First-principles data

compound & symmetry & case & theory & result \\
\hline
Mo$_2$Ti$_2$CN$_3$ & Imm2, No. 44 & +6.75% shear strain between [001] and [100] & r²SCAN & N(E) within ~0.2 eV of E$_F$ 0.359 states/eV per atom; E(ε) − E(0) 25.73 meV atom⁻¹; shear stress 12.31 GPa \\
SnGeBi4Te8 & - & sheet, +2% uniaxial strain along a shortest lattice vector, other dimensions held & HSE06 & ionisation energy 5.3 eV \\
Ti3TaAl8 & Imm2 & - & PBEsol & lattice parameter a 3.929 Å; lattice parameter b 3.942 Å; lattice constant c 24.19 Å; theoretical density 4.789 g/cm3; mean NN distance 2.713 Å; shortest bond length from Ta to its first coordination sphere 2.741 Å \\
ScGe$_2$SbTe$_5$ & P3m1, No. 156 & -1% biaxial strain in the (0001) plane & rev-vdW-DF2 & strain perpendicular to the (0001) plane 0.829 % \\
body-centered cubic Si & Im$\bar{3}$m, No. 229 & - & PET-MAD-S 1.6 (machine-learned potential) & relative total energy (Pm$\bar{3}$m phase taken as zero) 261.8 meV atom⁻¹ \\
TiMo2Se6 & - & sheet & PBEsol & calculated bandgap energy 0.0 eV \\
Hg$_3$CdMg$_2$O$_6$ & R3, No. 146 & +1% biaxial strain in the (0001) plane & r2SCAN+rVV10 & E(ε) − E(0) 0.955 meV atom⁻¹; average in-plane stress (tensile positive) 1.001 GPa \\
Hg$_2$Sr & P6/mmm, No. 191 & - & SCAN & calculated bandgap energy 0.0 eV \\